Relaxed structures from a DFT study of atomic H adsorbed on Al-terminated Al3Ti(110) precovered with 6.4 I per nm²

They can include metastable forms and reference structures, such as a clean host or a free molecule. Learned potentials proposed many of the starting structures, and made any amorphous part.

A slab (Al66HI9Ti18), relaxed in rev-vdW-DF2 with the first 48 atoms held:
94
Lattice="10.842 0 0 -2.7105 12.9145 0 0 0 25" pbc="T T F"
Al 1.355 2.152 6
Al 4.066 2.152 6
Al 6.776 2.152 6
Al 9.487 2.152 6
Al -1.355 6.457 6
Al 1.355 6.457 6
Al 4.066 6.457 6
Al 6.776 6.457 6
Al -1.355 10.762 6
Al 1.355 10.762 6
Al 4.066 10.762 6
Al 6.776 10.762 6
Al 0 0 7.355
Ti 2.711 0 7.355
Al 5.421 0 7.355
Ti 8.132 0 7.355
Ti 0 4.305 7.355
Al 2.71 4.305 7.355
Ti 5.421 4.305 7.355
Al 8.132 4.305 7.355
Al 0 8.61 7.355
Ti 2.711 8.61 7.355
Al 5.421 8.61 7.355
Ti 8.131 8.61 7.355
Al 1.355 2.152 8.71
Al 4.066 2.152 8.71
Al 6.776 2.152 8.71
Al 9.487 2.152 8.71
Al -1.355 6.457 8.71
Al 1.355 6.457 8.71
Al 4.066 6.457 8.71
Al 6.776 6.457 8.71
Al -1.355 10.762 8.71
Al 1.355 10.762 8.71
Al 4.066 10.762 8.71
Al 6.776 10.762 8.71
Ti 0 0 10.066
Al 2.711 0 10.066
Ti 5.421 0 10.066
Al 8.132 0 10.066
Al 0 4.305 10.066
Ti 2.71 4.305 10.066
Al 5.421 4.305 10.066
Ti 8.132 4.305 10.066
Ti 0 8.61 10.066
Al 2.711 8.61 10.066
Ti 5.421 8.61 10.066
Al 8.131 8.61 10.066
Al 1.37 2.146 11.368
Al 4.06 2.16 11.37
Al 6.758 2.167 11.37
Al 9.486 2.158 11.431
Al 1.352 6.429 11.392
Al 6.788 6.44 11.367
Al 9.481 6.443 11.363
Al 4.074 6.464 11.427
Al -1.342 10.749 11.378
Al 1.35 10.765 11.43
Al 4.027 10.788 11.403
Al 6.774 10.762 11.415
Ti 8.114 8.628 12.718
Ti 2.701 8.668 12.735
Ti 5.415 12.902 12.72
Ti 0.009 4.312 12.848
Ti 5.426 4.321 12.841
Ti -0.02 12.858 12.831
Al 2.728 4.33 12.916
Al 8.147 4.29 12.942
Al -0.033 8.617 12.873
Al 2.699 12.89 12.895
Al 5.424 8.619 12.953
Al 8.099 12.878 12.958
Al 6.829 2.039 14.006
Al 4.036 2.129 13.99
Al 1.287 2.201 13.979
Al 6.721 6.465 14.027
Al 9.479 6.489 14.017
Al 1.395 6.614 14.036
Al -1.403 10.686 14.109
Al 4.136 10.748 14.108
Al 9.466 2.09 14.226
Al 4.045 6.548 14.222
Al 6.786 10.734 14.241
Al 1.314 10.79 14.277
H 2.657 9.53 14.373
I 2.417 0.888 16.02
I 5.541 3.425 15.951
I 0.672 4.946 15.968
I 8.045 6.697 16.343
I -0.194 9.808 16.411
I 3.151 11.691 16.392
I 9.263 1.961 16.814
I 4.074 7.083 16.773
I 6.874 10.733 16.826

A slab (Al66HI9Ti18), relaxed in rev-vdW-DF2 with the first 48 atoms held:
94
Lattice="10.842 0 0 -2.7105 12.9145 0 0 0 25" pbc="T T F"
Al 1.355 2.152 6
Al 4.066 2.152 6
Al 6.776 2.152 6
Al 9.487 2.152 6
Al -1.355 6.457 6
Al 1.355 6.457 6
Al 4.066 6.457 6
Al 6.776 6.457 6
Al -1.355 10.762 6
Al 1.355 10.762 6
Al 4.066 10.762 6
Al 6.776 10.762 6
Al 0 0 7.355
Ti 2.711 0 7.355
Al 5.421 0 7.355
Ti 8.132 0 7.355
Ti 0 4.305 7.355
Al 2.71 4.305 7.355
Ti 5.421 4.305 7.355
Al 8.132 4.305 7.355
Al 0 8.61 7.355
Ti 2.711 8.61 7.355
Al 5.421 8.61 7.355
Ti 8.131 8.61 7.355
Al 1.355 2.152 8.71
Al 4.066 2.152 8.71
Al 6.776 2.152 8.71
Al 9.487 2.152 8.71
Al -1.355 6.457 8.71
Al 1.355 6.457 8.71
Al 4.066 6.457 8.71
Al 6.776 6.457 8.71
Al -1.355 10.762 8.71
Al 1.355 10.762 8.71
Al 4.066 10.762 8.71
Al 6.776 10.762 8.71
Ti 0 0 10.066
Al 2.711 0 10.066
Ti 5.421 0 10.066
Al 8.132 0 10.066
Al 0 4.305 10.066
Ti 2.71 4.305 10.066
Al 5.421 4.305 10.066
Ti 8.132 4.305 10.066
Ti 0 8.61 10.066
Al 2.711 8.61 10.066
Ti 5.421 8.61 10.066
Al 8.131 8.61 10.066
Al 4.076 2.137 11.363
Al 6.767 2.132 11.362
Al 9.479 2.128 11.388
Al 1.366 2.174 11.415
Al 6.786 6.446 11.377
Al 1.344 6.481 11.394
Al 4.05 6.454 11.427
Al 9.48 6.468 11.406
Al -1.362 10.773 11.373
Al 1.335 10.784 11.377
Al 4.061 10.771 11.434
Al 6.789 10.755 11.368
Ti 5.403 4.34 12.725
Ti -0.007 4.359 12.747
Ti 2.698 8.573 12.723
Ti 2.714 0.025 12.836
Ti 8.108 8.571 12.813
Al 0.014 0.023 12.91
Ti 8.135 0.012 12.851
Al 8.113 4.317 12.896
Al -0.031 8.607 12.89
Al 5.402 8.599 12.94
Al 2.723 12.904 12.944
Al 2.699 4.38 12.978
Al 4.007 2.187 14.019
Al 6.756 2.194 14.019
Al 9.517 2.284 14.036
Al 1.416 10.637 14.006
Al -1.381 10.748 13.996
Al 6.705 10.819 13.982
Al 6.765 6.439 14.097
Al 1.304 6.456 14.134
Al 1.339 2.218 14.184
Al 4.11 6.463 14.247
Al 9.47 6.453 14.238
Al 4.041 10.697 14.23
H 2.691 7.681 14.352
I 0.146 12.052 15.943
I 8.784 0.62 15.971
I 7.862 9.536 16.022
I 5.314 2.342 16.355
I 7.855 5.537 16.408
I 0.372 7.352 16.458
I 1.286 2.85 16.711
I 4.053 6.278 16.811
I 3.874 10.492 16.814

A slab (Al66HI9Ti18), relaxed in rev-vdW-DF2 with the first 48 atoms held:
94
Lattice="10.842 0 0 -2.7105 12.9145 0 0 0 25" pbc="T T F"
Al 1.355 2.152 6
Al 4.066 2.152 6
Al 6.776 2.152 6
Al 9.487 2.152 6
Al -1.355 6.457 6
Al 1.355 6.457 6
Al 4.066 6.457 6
Al 6.776 6.457 6
Al -1.355 10.762 6
Al 1.355 10.762 6
Al 4.066 10.762 6
Al 6.776 10.762 6
Al 0 0 7.355
Ti 2.711 0 7.355
Al 5.421 0 7.355
Ti 8.132 0 7.355
Ti 0 4.305 7.355
Al 2.71 4.305 7.355
Ti 5.421 4.305 7.355
Al 8.132 4.305 7.355
Al 0 8.61 7.355
Ti 2.711 8.61 7.355
Al 5.421 8.61 7.355
Ti 8.131 8.61 7.355
Al 1.355 2.152 8.71
Al 4.066 2.152 8.71
Al 6.776 2.152 8.71
Al 9.487 2.152 8.71
Al -1.355 6.457 8.71
Al 1.355 6.457 8.71
Al 4.066 6.457 8.71
Al 6.776 6.457 8.71
Al -1.355 10.762 8.71
Al 1.355 10.762 8.71
Al 4.066 10.762 8.71
Al 6.776 10.762 8.71
Ti 0 0 10.066
Al 2.711 0 10.066
Ti 5.421 0 10.066
Al 8.132 0 10.066
Al 0 4.305 10.066
Ti 2.71 4.305 10.066
Al 5.421 4.305 10.066
Ti 8.132 4.305 10.066
Ti 0 8.61 10.066
Al 2.711 8.61 10.066
Ti 5.421 8.61 10.066
Al 8.131 8.61 10.066
Al 1.364 2.174 11.357
Al 4.055 2.172 11.365
Al 6.768 2.155 11.411
Al 9.483 2.191 11.398
Al 4.064 6.421 11.364
Al 6.776 6.44 11.37
Al 1.344 6.464 11.438
Al 9.466 6.47 11.373
Al -1.347 10.744 11.376
Al 1.351 10.746 11.358
Al 4.081 10.721 11.42
Al 6.789 10.781 11.406
Ti 2.722 0.01 12.692
Ti 5.431 12.901 12.693
Ti -0.031 4.301 12.85
Ti 5.4 4.257 12.835
Al 5.401 8.493 12.812
Al 0.043 0.013 12.889
Al 5.411 0.05 12.911
Al 2.672 4.289 12.928
Al 8.098 4.264 12.916
Al 0.014 8.636 12.926
Ti 2.731 8.626 12.855
Ti 8.095 8.683 12.903
H 6.645 9.409 13.902
Al 1.336 2.118 14.025
Al -1.32 6.407 13.992
Al 6.777 6.401 14.002
Al 3.999 6.483 14
Al 1.381 10.835 14.023
Al 9.431 1.987 14.056
Al 4.076 2.131 14.064
Al -1.345 10.847 14.08
Al 4.108 10.978 14.065
Al 6.775 2.063 14.21
Al 1.343 6.474 14.262
Al 6.791 11.191 14.383
I 9.937 3.661 16.019
I 5.241 5.155 15.998
I 8.293 7.77 15.975
I 3.819 9.238 16.004
I 2.647 2.039 16.388
I 0.14 10.771 16.407
I 6.553 1.399 16.727
I 1.358 6.501 16.877
I 7.111 11.543 16.915

A slab (Al66I9Ti18), relaxed in rev-vdW-DF2 with the first 48 atoms held:
93
Lattice="10.842 0 0 -2.7105 12.9145 0 0 0 25" pbc="T T F"
Al 1.355 2.152 6
Al 4.066 2.152 6
Al 6.776 2.152 6
Al 9.487 2.152 6
Al -1.355 6.457 6
Al 1.355 6.457 6
Al 4.066 6.457 6
Al 6.776 6.457 6
Al -1.355 10.762 6
Al 1.355 10.762 6
Al 4.066 10.762 6
Al 6.776 10.762 6
Al 0 0 7.355
Ti 2.711 0 7.355
Al 5.421 0 7.355
Ti 8.132 0 7.355
Ti 0 4.305 7.355
Al 2.71 4.305 7.355
Ti 5.421 4.305 7.355
Al 8.132 4.305 7.355
Al 0 8.61 7.355
Ti 2.711 8.61 7.355
Al 5.421 8.61 7.355
Ti 8.131 8.61 7.355
Al 1.355 2.152 8.71
Al 4.066 2.152 8.71
Al 6.776 2.152 8.71
Al 9.487 2.152 8.71
Al -1.355 6.457 8.71
Al 1.355 6.457 8.71
Al 4.066 6.457 8.71
Al 6.776 6.457 8.71
Al -1.355 10.762 8.71
Al 1.355 10.762 8.71
Al 4.066 10.762 8.71
Al 6.776 10.762 8.71
Ti 0 0 10.066
Al 2.711 0 10.066
Ti 5.421 0 10.066
Al 8.132 0 10.066
Al 0 4.305 10.066
Ti 2.71 4.305 10.066
Al 5.421 4.305 10.066
Ti 8.132 4.305 10.066
Ti 0 8.61 10.066
Al 2.711 8.61 10.066
Ti 5.421 8.61 10.066
Al 8.131 8.61 10.066
Al 1.375 2.143 11.366
Al 4.061 2.148 11.374
Al 6.763 2.168 11.384
Al 9.495 2.154 11.424
Al 1.342 6.431 11.383
Al 4.074 6.46 11.422
Al 6.794 6.455 11.36
Al 9.477 6.452 11.363
Al 1.332 10.749 11.399
Al -1.359 10.764 11.399
Al 4.058 10.782 11.411
Al 6.799 10.778 11.374
Ti 2.711 8.636 12.714
Ti 5.42 12.911 12.73
Ti 0.022 4.289 12.841
Ti 5.435 4.311 12.841
Ti 8.123 8.624 12.765
Ti -0.009 12.86 12.831
Al 2.736 4.328 12.934
Al 8.157 4.268 12.927
Al -0.009 8.612 12.892
Al 2.706 12.883 12.94
Al 8.115 12.891 12.904
Al 5.4 8.616 12.971
Al 6.835 2.026 14.034
Al 4.077 2.148 13.993
Al 1.302 2.175 13.981
Al -1.317 6.444 13.987
Al 6.715 6.416 13.973
Al 1.432 6.604 14.022
Al 1.379 10.706 14.15
Al 6.734 10.749 14.067
Al 9.481 2.072 14.242
Al 4.061 6.539 14.214
Al -1.357 10.713 14.197
Al 4.061 10.749 14.183
I 2.595 0.928 16.006
I 5.668 3.502 15.966
I 0.499 5.096 15.98
I 8.042 7.302 16.114
I 7.834 11.219 16.45
I 0.57 9.708 16.478
I 3.911 11.801 16.572
I 9.362 2.086 16.849
I 4.085 7.053 16.772
